{"compound": "hafnon (hafnium silicate)", "system": "element: Hf", "method": "r²SCAN, with a core hole", "site-averaged hafnium 4f7/2 XPS binding energy calculated with a core hole [eV]": 14.70, "span of 4f7/2 XPS binding energies over all hafnium sites [eV]": 0.00}